Simulation summary

Crystal  Symmetry  System  Method  Remark  Result
SiOₓ glass (x = 1.75, simulated as Si₄₀O₇₀)  -  reaction Si-Si + HCl → Si-Cl + H-Si of one molecule with one Si-Si bond, one 2.35 Å bond screened for low saddle-point energy, nearest neighbours 3 O plus 1 Si for the attacked Si and 3 O plus 1 Si for the leaving Si, whose remaining bonds lie 102°, 103° and 132° from this one  r2SCAN+rVV10  the glass is a bond-switching model  zero-point correction to the energy of the molecule beside the bond before it reacts (relative to the free gas and the empty glass) 0.06 eV; zero-point correction to the reaction energy (from the free gas and the empty glass) 0.11 eV
WC  P-6m2  Y migration by the vacancy mechanism, on W's site, paired with a vacancy of W  r²SCAN  not checked against measurements; may not be converged with the cell's size  solute-vacancy binding energy (positive if they attract) 1.48 eV
substitutional Co on a Si site at the C54 TiSi₂(001)/Ti-terminated TiN(111) coincidence interface  -  interfacial area of 1.38 nm² per solute, 7:19 surface-cell matching, rotated 4.2°, strains of -3.1% and -3.6% applied to TiN, a the shortest and c the longest lattice axis  r²SCAN  not checked against measurements; an idealized interface, with no sites tried inside the TiN; may depend strongly on the coverage; the host has moments that may be an artifact; the interface was relaxed in a higher electronic state; the conductor would break within itself first  free-surface segregation energy from a substitutional site in bulk TiSi2 (negative if bound) (solute on the TiSi2 fracture surface) -2.10 eV
reaction AlCl* → Al* + Cl* on Al/Rh-terminated RhAl(110) precovered with 5.9 Cl per nm²  -  A = 1.01 nm²  r2SCAN+rVV10//rev-vdW-DF2  this method puts whole depositions too far uphill; an adsorbed state may be short-lived  reaction energy (each species adsorbed separately) 1.45 eV